Calculated properties

compound; space group; case; theory; remark; result
baddeleyite-type hafnium oxide; -; vacancy–Nb complex (V_O–Nb_Hf), charge +1, on the O site with 4 Hf at 2.14 to 2.25 Å, atom: O with 1 Nb at 1.93 Å and 2 Hf at 2.13 to 2.19 Å, 1.9 Å from the defect; DFT-r2SCAN; the vacancy's electrons may be shared out unevenly; "QTAIM atomic charge of O in the ground state -1.23 e; shift in the QTAIM atomic charge of O from its value in the defect-free crystal 0.06 e"
beta-Ga2O3; C2/m; Li on Ga's site next to interstitial Li, charge -1, on the Ga site with 6 O at 1.94 to 2.08 Å, atom: O with 2 Ga at 1.79 Å and 1 Li at 1.83 Å, 1.8 Å from the defect; DFT-r2SCAN; -; "QTAIM atomic charge of O in the ground state -1.31 e; shift in the QTAIM atomic charge of O from its value in the defect-free crystal -0.01 e"
alpha-alumina; R-3c; Zr–Ga complex (Zr_Al–Ga_Al), charge +1, atom: O with 2 Al at 1.87 to 1.88 Å, 1 Ga at 2.10 Å and 1 Zr at 2.14 Å, 2.1 Å from the defect; DFT-r2SCAN; -; "QTAIM atomic charge of O in the ground state -1.53 e; shift in the QTAIM atomic charge of O from its value in the defect-free crystal 0.15 e"
baddeleyite (zirconia); -; Rh replacing Zr (Rh_Zr), defect charge of -3; DFT-r2SCAN; -; "Bader charge on a single O atom at 2.0 Å from the defect centre, the lower of 2 distinct values there -1.27 e; Bader charge of one O atom 2.0 Å from the defect center (higher value of the 2 types at that distance) -1.19 e; average Bader charge of 2 O atoms 2.1 Å from the defect center -1.25 e; Bader charge on a single Zr atom at 2.7 Å from the defect centre 2.55 e; Bader charge on a single Zr atom at 3.0 Å from the defect centre 2.60 e; q_Bader(O) at 3.1 Å from the defect centre (mean of 2 atoms, lower-valued of 2 distinct sets there) -1.29 e"
A-lanthanum oxide; -; Si–Al complex (Si_La–Al_La), defect charge of -1; DFT-r2SCAN; -; "Bader charge on a single O atom at 1.5 Å from the defect centre -1.53 e; Bader charge on a single O atom at 2.5 Å from the defect centre, the lower of 2 distinct values there -1.55 e; Bader charge of one O atom 2.5 Å from the defect center (higher value of the 2 types at that distance) -1.36 e; Bader charge on a single O atom at 2.9 Å from the defect centre -1.52 e; Bader charge on a single O atom at 3.3 Å from the defect centre -1.49 e; Bader charge on a single O atom at 3.4 Å from the defect centre -1.56 e"
OH-terminated anatase TiO2(001) (4.7 terminal OH nm⁻²); -; "surface O atom (bonded to H and 2 Ti; 1.0 Å below the adsorbate-free surface's top heavy atom) beside the adsorbed product of the step O-TiBr3* + H2O → O-TiBr2(OH)* + HBr (earlier: TiBr4 binds at O-H and loses Br as HBr), surface concentration Γ = 0.78 nm⁻²"; r2SCAN on r2SCAN+rVV10 geometries; "the real surface's full reconstruction is left out; the product may have lower forms"; "Q_Bader of O (ground state) -1.28 e; final-state Bader charge of O, including the core-hole charge -0.82 e"
bare, unpassivated (10-10) GaN; -; O atom (bonded to C, and to Ga of the surface) of intact adsorbed W(CO)6, surface concentration Γ = 1.01 nm⁻²; r2SCAN on r2SCAN+rVV10 geometries; at best metastable, as a reacted form is lower; "Q_Bader of O (ground state) -1.23 e; final-state Bader charge of O, including the core-hole charge -0.75 e; Bader electrons gained by the adsorbate upon core-hole creation (overestimates the charge transfer) 0.36"
bixbyite indium oxide; Ia-3; W–Al complex (W_In–Al_In), charge state +3, at the In site coordinated by 6 O at 2.13–2.23 Å; DFT-r2SCAN; -; "Bader charge of one O atom 2.9 Å from the defect center (higher value of the 2 types at that distance) -1.20 e; Bader charge on a single In atom at 2.9 Å from the defect centre 1.94 e; Bader charge on a single In atom at 3.1 Å from the defect centre 1.94 e; Bader charge on a single O atom at 3.2 Å from the defect centre -1.43 e; Bader charge on a single O atom at 3.5 Å from the defect centre -1.19 e; Bader charge on a single O atom at 3.6 Å from the defect centre -1.36 e"
ZrSiO4; I41/amd; P on Si's site next to a vacancy of Si, charge -3; DFT-r2SCAN; -; "Bader charge on a single O atom at 3.3 Å from the defect centre -1.49 e; Bader charge on a single O atom at 3.5 Å from the defect centre -1.16 e; average Bader charge of 2 Zr atoms 3.7 Å from the defect center 2.67 e; Bader charge on a single Zr atom at 3.8 Å from the defect centre 2.71 e; Bader charge on a single Zr atom at 4.1 Å from the defect centre 2.74 e; average Bader charge of 2 O atoms 4.2 Å from the defect center -1.50 e"
HfZrO4; Pc; Ga on Hf's site next to Ta on Hf's site, polar orthorhombic phase, Hf and Zr in alternate (001) planes, charge 0; DFT-r2SCAN; -; "Bader charge on a single O atom at 1.1 Å from the defect centre -1.31 e; Bader charge on a single O atom at 1.5 Å from the defect centre -1.24 e; Bader charge on a single O atom at 2.4 Å from the defect centre -1.30 e; Bader charge on a single O atom at 2.5 Å from the defect centre -1.33 e; Bader charge on a single O atom at 2.8 Å from the defect centre -1.32 e; average Bader charge of 3 O atoms 2.9 Å from the defect center -1.31 e"
hexagonal NbB2 (niobium diboride); P6/mmm; bound O–vacancy pair, with the vacancy on the B site,, O at a site neighboring 1 B; DFT-r2SCAN; the real crystal is probably full of vacancies, unlike this ideal one; "Bader charge on O -1.52 e; Bader atomic volume of oxygen 9.2 Å3"
bare W(110) surface; -; "O atom (in C11H10Co2O5; bonded to C, and to W of the surface; one of 2 alike) of the adsorbed product of the step CCTBA → CO* + C11H10Co2O5* (CCTBA dissociates at its Co-C bond), surface concentration Γ = 0.88 nm⁻²"; r2SCAN on r2SCAN+rVV10 geometries; the product may have lower forms; "Q_Bader of O (ground state) -1.14 e; final-state Bader charge of O, including the core-hole charge -0.76 e; Bader electrons gained by the adsorbate upon core-hole creation (overestimates the charge transfer) 0.90; full span of initial-state O 1s XPS shifts within the set of like atoms (highest − lowest) 0.11 eV"
hydroxylated rutile SnO2(110), with 4.7 terminal OH and 4.7 bridging OH per nm²; -; "surface O atom (bonded to 2 Sn, and to Ga of the adsorbate; 0.7 Å below the adsorbate-free surface's top heavy atom) beside the adsorbed product of the step O-GaMe2* + H2O → O-GaMe(OH)* + CH4 (earlier: GaMe3 binds at O-H and loses Me as CH4), coverage 0.78 per nm²"; r2SCAN on r2SCAN+rVV10 geometries; the product may have lower forms; "Q_Bader of O (ground state) -1.29 e; final-state Bader charge of O, including the core-hole charge -0.79 e"
zinc-blende ZnS(110), with one H2S for each top Zn, a third of them split into SH and H; -; "O atom (in HO2; bonded to H and O; donating an H bond to S) of reacted O3 (split into HO2 (with H from the slab, on S) and HOS (with SH from the slab, on Zn)), coverage 0.82 per nm²"; r2SCAN on r2SCAN+rVV10 geometries; "the surface is metastable, as it has a lower form; other products may be lower"; Q_Bader of O (ground state) -0.60 e
hydroxylated wurtzite ZnO(10-10) with 3.0 terminal OH, 3.0 bridging OH and 3.0 H2O per nm²; -; "surface O atom (bonded to Zn, and to Si of the adsorbate; accepting an H bond from O; 0.1 Å below the adsorbate-free surface's top heavy atom) beside the adsorbed product of the step O-H* + SiH(NMe2)3 → O-SiH(NMe2)2* + HNMe2, surface concentration Γ = 0.75 nm⁻²"; r2SCAN on r2SCAN+rVV10 geometries; the product may have lower forms; "Q_Bader of O (ground state) -1.50 e; final-state Bader charge of O, including the core-hole charge -0.88 e"
bare Cu2O(111); -; "O atom (in C4H10AlO; bonded to C and Al) of reacted AlMe2(OiPr) (split into C4H10AlO (on Cu and O) and CH3 (on O)), coverage 0.81 per nm²"; r2SCAN on r2SCAN+rVV10 geometries; "another termination may be more stable; the surface is metastable, as it has a lower form; includes a rearrangement of the slab; other products may be lower"; "Q_Bader of O (ground state) -1.40 e; final-state Bader charge of O, including the core-hole charge -0.79 e; Bader electrons gained by the adsorbate upon core-hole creation (overestimates the charge transfer) 0.15"